Calculated properties

| Compound | Space group | Functional | Remark | Bulk modulus K [GPa] |
|---|---|---|---|---|
| Bi2ScAlO6 | R3 | DFT (PBEsol) | - | 124 |
| PbCsSe3 | #2 | DFT (PBEsol) | - | 14 |
| W3TiCN3 | #38 | DFT (PBEsol) | - | 378 |
| AuRhZr2 | #123 | DFT (PBEsol) | - | 154 |
| Al2In2N3Sb | #5 | PET-OMAD-S (machine-learned potential) | - | 112 |
| ScHfSi | #46 | DFT (PBEsol) | - | 114 |
| Ni2InSn | P4/mmm | DFT (PBEsol) | - | 133 |
| Nb4Zr | #166 | DFT (PBEsol) | - | 158 |
| Lu4O | #221 | DFT (PBEsol) | - | 74 |
| PtPd2MnO6 | #65 | MACE-MPA-0 (machine-learned potential) | doubtful: the cell is unstable against strain in DFT | 165 |
| Nb3CoMo4 | P4/mmm | MACE-MPA-0 (machine-learned potential) | - | 241 |
| AuNa3I2 | #139 | HISS+SOC | - | 17 |
| IrTi | #65 | HSE06 hybrid DFT | - | 252 |
| Al3Au5CuZr3 | #44 | PET-OMat-S (machine-learned potential) | - | 128 |
| SnMg4S3Se2 | #44 | PET-OMAD-S (machine-learned potential) | - | 65 |
| PbIn2CaBr6 | #146 | DFT (PBEsol) | - | 20 |
| ordered K2.5Rb0.5TeF | #139 | DFT (PBEsol) | - | 22 |
| ordered In0.5Al0.5Cl3 | #5 | rVV10 | - | 20 |
| ScRuPtSn | I-4m2 | PET-MAD-S 1.6 (machine-learned potential) | - | 161 |
| ordered Cs0.75Rb0.25Br | #65 | PET-OMAD-S+D3(BJ) (machine-learned potential) | - | 15 |
| NbMn4Al | F-43m | MACE-MPA-0 (machine-learned potential) | - | 199 |
| In3B2P2Sb3 | #160 | PET-OMAD-S (machine-learned potential) | - | 55 |
| ordered Ba0.5Sr0.5Cu2 | #191 | PET-OMat-S (machine-learned potential) | - | 40 |
| In2B2NSb3 | #156 | HSE06 hybrid DFT | - | 48 |
| ordered Zr0.5Ti0.5TaB2 | #25 | DFT (PBEsol) | - | 246 |
| Y2PtAg | P4/mmm | DFT (PBEsol) | - | 95 |
| CaCd2ZnTe4 | I-4 | DFT (PBEsol) | - | 38 |
| ordered Mo0.5W1.5IrNi | #42 | DFT (PBEsol) | - | 317 |
| Au2LaSrSb2 | #164 | DFT (PBEsol) | - | 63 |
| Co2Ir2Sb4TeSe3 | P1 | DFT (PBEsol) | - | 131 |
| PtMo2Ti | #216 | DFT (PBEsol) | - | 242 |
| Al3ZnBa | #107 | MACE-MPA-0 (machine-learned potential) | - | 53 |